Computed values

- NaAsP₂O₈ (space group C2/m): r2SCAN shifted to the HSE06 gap onset of direct absorption at 1 per μm 5.04 eV, theoretical onset above band gap 0.49 eV, onset of direct absorption at 10 per μm 5.83 eV, direct absorption at 589 nm 0.00 per μm, efficiency of an ideal solar cell 0.5 μm thick by direct absorption 0.0 %
- Ba₆AgTe₂I₃ (space group C2/m): r2SCAN+rVV10 energy of formation -1.5 eV/atom